crystal; space group; method; result
Co2AlSi3; Pn-3m; r2SCAN; enthalpy of formation -0.4 eV per atom
Ti5TaC6(131); C2/m; r2SCAN; r2SCAN E_ads(NH3, molecular) -0.91 eV
IrPt3Si2(110); P-4m2; PBEsol; specific surface energy 2.2 J/m2
K2HgSe; Fm-3m; QSGW; theoretical band gap Eg 3.6 eV